{"compound": "ordered Ge2.5Si0.5C", "space_group": "R3m, No. 160", "system": "+1% biaxial strain in the (0001) plane", "method": "PET-MAD-S 1.6 (machine-learned potential)", "strain energy per atom [meV per atom]": 1.985, "mean biaxial stress (tension positive) [GPa]": 1.935}
{"compound": "Na2AuSn", "space_group": "F-43m, No. 216", "method": "PET-MAD-S 1.6 (machine-learned potential)", "compression modulus [GPa]": 45}
{"compound": "LiLaHfTiO6", "space_group": "F-43m", "method": "GGA-PBE", "remark": "doubtful", "hole effective mass mh* harmonically averaged over directions [m_0]": 1.460}
{"compound": "CsSe2O6", "space_group": "Fd-3m, No. 227", "method": "MACE-MPA-0 (machine-learned potential)", "remark": "without LO-TO splitting", "top zone-centre optical mode [1/cm]": 481}
{"compound": "GeSi4C5", "space_group": "P3m1", "system": "+0.5% biaxial strain in the (0001) plane", "method": "PET-MAD-S 1.6+D3(BJ) (machine-learned potential)", "cell volume per atom [Å³ per atom]": 11}
{"compound": "Ba2TiRuO6", "space_group": "P4/mmm, No. 123", "method": "MACE-MPA-0 (machine-learned potential)", "formation energy from the elements [eV per atom]": -2.6}
{"compound": "ordered GeS0.5Se0.5", "system": "sheet, +2.4% biaxial strain in its plane", "method": "GGA-PBEsol", "E_vac − E_VBM [eV]": 4.8}
{"compound": "CrTiCN", "space_group": "P4/mmm, No. 123", "method": "PET-OMat-S (machine-learned potential)", "remark": "not the ground state; without LO-TO splitting", "top zone-centre optical mode [1/cm]": 544}